First-principles data

H2* on Ru(0001) at an EtCp precoverage of 2.5 nm⁻², 1.59 nm² cell; rev-vdW-DF2 (remark: an adsorbed state may be short-lived; only a state on top of the layer, and a chemisorbed one may have been missed); adsorbate H–H bond length: 0.76 Å